Ca3SnF2 in Cmcm, at 0.5 GPa by DFT (PBEsol) (remark: doubtful) → electron effective mass m* 0.46 m_0
Ga5Al3PSb7 in Pmm2 by DFT (PBEsol) (remark: doubtful: the gap is so narrow that the bands may be inverted) → electron effective mass m* 0.12 m_0
C7H3ClN2O2 in P-1 by rVV10 (remark: doubtful) → electron effective mass m* 7.44 m_0
As2Se3 in C2/m, at 3 GPa by DFT-LDA (remark: doubtful) → electron effective mass m* 0.11 m_0; vs observed: As2Se3 (phase not stated) at ambient pressure: electron mass = 0.36 m_e
TlBiS2 in R3m by HSE06 hybrid DFT → electron effective mass m* 0.22 m_0
SrPb2SnTe3S in Pm, -1% uniaxial strain along [100] by HSE06 hybrid DFT → electron effective mass m* 0.31 m_0
SrPb2SnTe4 in P4/mmm, +0.75% shear strain between [110] and [001] by HSE06 hybrid DFT → electron effective mass m* 0.15 m_0
Ag2Ge4O9 in Pca21 by HISS → electron effective mass m* 0.35 m_0
tetragonal perovskite KNbO3, +1% biaxial strain in the (110) plane by DFT (PBEsol) (remark: doubtful) → electron effective mass m* 0.40 m_0
PbCdS2 in P3m1 by DFT (PBEsol) → electron effective mass m* 0.39 m_0
SnSiSSe3 in P21/m by r2SCAN+D3(BJ) (remark: doubtful) → electron effective mass m* 0.36 m_0
Al3AsS3 in Cm by r2SCAN meta-GGA → electron effective mass m* 0.40 m_0
C8H8N18O8 in P-1, +1% biaxial strain in the (001) plane by DFT-LDA → electron effective mass m* 9.01 m_0
Cd5Zn2Se7 in R3m by optPBE-vdW → electron effective mass m* 0.06 m_0
La4SnPbO10 in P2/m, +3% uniaxial strain along [010] by DFT (PBEsol) → electron effective mass m* 0.37 m_0
C6H4N2O4 in P21/c, at 4.5 GPa by SCAN+rVV10 → electron effective mass m* 2.12 m_0
MgTiIrAl in F-43m by mBJ+SOC → electron effective mass m* 0.80 m_0
C16H12N8Se2 in P-1 by rVV10 (remark: doubtful) → electron effective mass m* 6.31 m_0
InAl3As2P2 in P3m1, -1.5% uniaxial strain along [11-20] by DFT (PBEsol) → electron effective mass m* 0.36 m_0
cubic perovskite NaNbO3, at 4 GPa by DFT (PBEsol) (remark: doubtful) → electron effective mass m* 0.38 m_0
1T-HfSe2 in P-3m1, +4.5% uniaxial strain along [1-100], other dimensions held by r2SCAN+D3(BJ) → electron effective mass m* 0.51 m_0
Mg2SeS in P-4m2 by GLLB-SC → electron effective mass m* 0.29 m_0
CaSiF6 in R-3 by DFT (PBEsol) → electron effective mass m* 0.59 m_0
CsAgGeF6 in P312 by PBEsol+D3 → electron effective mass m* 0.63 m_0
Zn2Cd4Se3Te3 in Cm by HSE06 hybrid DFT → electron effective mass m* 0.11 m_0
C4H8N10O8 in P-1 by r2SCAN+rVV10 (remark: doubtful) → electron effective mass m* 4.36 m_0
InSc2Al4N7 in R3m, +2% biaxial strain in the (0001) plane, other dimensions held by r2SCAN meta-GGA → electron effective mass m* 0.37 m_0
As2SSe2 in R-3m, +2.4% uniaxial strain along [11-20] by vdW-DF-C09 → electron effective mass m* 0.13 m_0
SrHOBr in P63mc by DFT (PBEsol) → electron effective mass m* 0.34 m_0
CuAlSSe in Pc, P1 order with 50% unlike pairs by DFT (PBEsol) (remark: doubtful: it relaxed to a cell whose proportions differ from the given one's by over 8%) → electron effective mass m* 0.16 m_0
Ga3AlPAs3 in P3m1, -1% biaxial strain in the (10-10) plane by DFT (PBEsol) → electron effective mass m* 0.14 m_0
ScGaB2O6 in R-3 by TASK (remark: doubtful) → electron effective mass m* 2.15 m_0